When the reaction O-[C4H12NSi]* + TiCl4 → O-TiCl3* + [C4H12NSi]Cl at a full inhibitor layer of bis(dimethylamino)dimethylsilane (bound by SiMe2(NMe2)2 + H* → SiC4H12N* + C2H7N; 2.1 per nm²) on amorphous SiO2 surface with an OH density of 4.1 nm⁻² (1.45 nm² cell) is calculated with r2SCAN+rVV10 (remark: one patch of a glass that a learned potential made; the slab has a lower form), the Bader charge of the reacting O atom at the transition state is -1.62 e, the Bader charge of the reacting Si atom at the transition state is 3.00 e, the Bader charge of the reacting Ti atom at the transition state is 2.10 e and the Bader charge of the reacting Cl atom at the transition state is -0.68 e.

We ran r2SCAN+rVV10 on the reaction OH* + ethanedithiol → C2H5S2* + H2O (ethanedithiol = 1,2-ethanedithiol) on amorphous HfO2 with 6.7 OH per nm² (1.19 nm² cell) (remark: one patch of a glass that a learned potential made) and found that its Bader charge of the reacting O atom at the transition state is -1.25 e, its Bader charge of the reacting S atom at the transition state is -0.46 e and its Bader charge of the reacting H atom at the transition state is 0.43 e.

When the reaction O-H* + PCl3 → O-PCl2* + HCl on amorphous Al2O3 surface with an OH density of 7.2 nm⁻² (1.11 nm² cell) is calculated with r2SCAN+rVV10 (remark: one patch of a glass that a learned potential made; other bonds change too; the slab has a lower form), the Bader charge of the reacting O atom at the transition state is -1.37 e, the Bader charge of the reacting H atom at the transition state is 0.62 e, the Bader charge of the reacting P atom at the transition state is 1.43 e and the Bader charge of the reacting Cl atom at the transition state is -0.53 e.